First-principles data

r²SCAN predicts that the tantalum vanadium oxide Ta₉VO₂₅ (space group I4̄, tetragonal) has a mean Bader basin volume (Ta) of 9.4 Å³, a mean Bader basin volume (V) of 7.3 Å³ and a mean Bader basin volume (O) of 14.9 Å³. r²SCAN gives the lanthanum molybdenum boride LaMoB₄ (space group Pbam, orthorhombic) a mean Bader basin volume (La) of 17.9 Å³, a mean Bader basin volume (Mo) of 13.7 Å³ and a mean Bader basin volume (B) of 9.5 Å³. r²SCAN predicts that Ti₂Sc₄Ge₃N₃ (space group C2/c, monoclinic) has a mean Bader basin volume (Sc) of 10.2 Å³, a mean Bader basin volume (Ti) of 9.7 Å³, a mean Bader basin volume (Ge) of 24.1 Å³ and a mean Bader basin volume (N) of 13.5 Å³. r2SCAN+U gives the calcium lanthanum titanium oxide Ca₂LaTi₂O₇ (space group I4/mmm, tetragonal) a mean Bader basin volume (Ca) of 12.4 Å³, a mean Bader basin volume (La) of 17.6 Å³, a mean Bader basin volume (Ti) of 6.8 Å³ and a mean Bader basin volume (O) of 13.3 Å³. r2SCAN+rVV10 gives Pd₂Te₃Se (space group C2/m, monoclinic) a mean Bader basin volume (Pd) of 17.2 Å³, a mean Bader basin volume (Te) of 30.6 Å³ and a mean Bader basin volume (Se) of 26.0 Å³. r²SCAN gives the niobium nickel boride Nb₂NiB₃ (space group Fmmm, orthorhombic) a mean Bader basin volume (Nb) of 11.8 Å³, a mean Bader basin volume (Ni) of 11.7 Å³ and a mean Bader basin volume (B) of 8.9 Å³. r²SCAN predicts that SrScIn intermetallic (space group P4/nmm, tetragonal) has a mean Bader basin volume (Sr) of 24.6 Å³, a mean Bader basin volume (Sc) of 15.3 Å³ and a mean Bader basin volume (In) of 57.2 Å³. r2SCAN+rVV10 predicts that Zn₄MnPo₅ (space group I4̄, tetragonal) has a mean Bader basin volume (Mn) of 18.9 Å³, a mean Bader basin volume (Zn) of 18.8 Å³ and a mean Bader basin volume (Po) of 44.5 Å³.